First-principles data

[r²SCAN] W3Ti (#225), T/K = 600 (remark: metallic, and in good metals electrons carry most of the heat; by r2SCAN, their part is 97 W/(m K) at 300 K; the lattice part leaves out scattering by electrons, so may be too high): κ_lat = 32 W/(m K), lattice thermal conductivity κ_pure of isotopically pure material = 32 W/(m K), lattice contribution to the thermal conductivity with 100 nm grains = 17 W/(m K), lattice heat diffusivity = 12 mm²/s, C_V = 2.58 MJ/(m³ K), mode-heat-capacity-weighted average anharmonic linewidth as a percentage of frequency = 0.35
[r²SCAN] Li2RuF6 (P42/mnm), at 300 K: lattice thermal conductivity (κ_l) along [100] = 3.2 W/(m K), κ_lat (b axis) = 3.2 W/(m K), LTC along the c-axis = 2.7 W/(m K)
[r²SCAN] Sr3InB3O9 (#148), T/K = 600: lattice thermal conductivity (κ_l) along [100] = 1.1 W/(m K), κ_lat (b axis) = 1.1 W/(m K), LTC along the c-axis = 1.4 W/(m K)
[r2SCAN+U] Ba4CeMn3O12 (R-3m), at 600 K: lattice thermal conductivity (κ_l) along [100] = 1.6 W/(m K), κ_lat (b axis) = 1.6 W/(m K), LTC along the c-axis = 1.7 W/(m K)
[r²SCAN] GaMgAgF6 (#163), T/K = 300: lattice thermal conductivity (κ_l) along [100] = 2.4 W/(m K), κ_lat (b axis) = 2.4 W/(m K), LTC along the c-axis = 1.1 W/(m K)
[r2SCAN+U] SrMnIrO6 (P312), at 300 K: lattice thermal conductivity (κ_l) along [100] = 8.6 W/(m K), κ_lat (b axis) = 8.6 W/(m K), LTC along the c-axis = 4.1 W/(m K)
[r²SCAN] L10 PdMn, T/K = 600 (remark: metallic, and in good metals electrons carry most of the heat; by PBEsol, their part is 61 W/(m K) at 300 K; the lattice part leaves out scattering by electrons, so may be too high): κ_lat = 5.8 W/(m K), lattice thermal conductivity κ_pure of isotopically pure material = 5.9 W/(m K), lattice contribution to the thermal conductivity with 100 nm grains = 5.0 W/(m K), lattice heat diffusivity = 2.1 mm²/s, C_V = 2.78 MJ/(m³ K), mode-heat-capacity-weighted average anharmonic linewidth as a percentage of frequency = 1.9
[r2SCAN+rVV10] antiperovskite Sr3GeO (#62), T/K = 600: lattice thermal conductivity (κ_l) along [100] = 1.1 W/(m K), κ_lat (b axis) = 1.1 W/(m K), LTC along the c-axis = 1.1 W/(m K)
[r2SCAN+rVV10] Al2Mg2Se4S (#164), T/K = 300: lattice thermal conductivity (κ_l) along [100] = 7.7 W/(m K), κ_lat (b axis) = 7.7 W/(m K), LTC along the c-axis = 0.92 W/(m K)
[r²SCAN] CuCaO2 (#63), T/K = 300: lattice thermal conductivity (κ_l) along [100] = 5.2 W/(m K), κ_lat (b axis) = 6.5 W/(m K), LTC along the c-axis = 10 W/(m K)
[r²SCAN] BeCdSe2 (#26), T/K = 300: κ_lat = 8.2 W/(m K), lattice thermal conductivity κ_pure of isotopically pure material = 8.5 W/(m K), lattice contribution to the thermal conductivity with 100 nm grains = 3.8 W/(m K), lattice heat diffusivity = 5.0 mm²/s, C_V = 1.66 MJ/(m³ K), mode-heat-capacity-weighted average anharmonic linewidth as a percentage of frequency = 1.1
[r²SCAN] MgTe6O13 (#148), T/K = 300: lattice thermal conductivity (κ_l) along [100] = 1.7 W/(m K), κ_lat (b axis) = 1.7 W/(m K), LTC along the c-axis = 1.6 W/(m K)